Formula, System, Method, Remark, Result
m-HfO2, "Na atom occupying a Hf lattice site, spin state with total moment 1 μB for defect charge 0 and 0 μB for defect charge -1, metastable form of the defect at charge 0", r²SCAN, "from an extrapolated curve; such barriers missed their lab check, and real ones can be far lower", Marcus barrier height for electron trapping at the defect with charge 0 2.22 eV
the gas-phase dissociative ionization e⁻ + Ru(CO)3(tBu-dad) → Ru(CO)3⁺ + tBu-dad + 2 e⁻, "tBu-dad: 1,4-di-tert-butyl-1,4-diazabutadiene", B2GP-PLYP-D3(BJ)//ωB97X-D3(BJ), not checked against measurements; spin-contaminated, thermochemical threshold Eth(0 K) 10.37 eV